compound & space group & system & theory & r2SCAN Boltzmann-transport lattice thermal conductivity κl along the best-conducting direction at 300 K [W/mK] & direction-averaged phonon thermal conductivity of the isotopically pure crystal at 300 K from the Boltzmann transport equation with r2SCAN [W/mK] & relative weight of four-phonon processes in the scattering of heat-conducting phonons at 300 K (r2SCAN Boltzmann transport) [%] & mean free path above which phonons carry half of the heat at 300 K (Boltzmann transport, r²SCAN) [nm] & r2SCAN phonon thermal conductivity in the a direction at 300 K from Boltzmann transport theory [W/mK] & lattice thermal conductivity along the b axis at 300 K (BTE, r2SCAN) [W/mK] \\
\hline
HfB2O5 & P21/c & temperature: 300 & DFT-r2SCAN & 15.77 & 13.26 & 2.4 & 132.0 & 13.99 & 11.84 \\
Cs3AlBi2 & C2/m & temperature: 300 & r2SCAN+rVV10 & 0.30 & 0.26 & 15.3 & 7.9 & 0.22 & 0.27 \\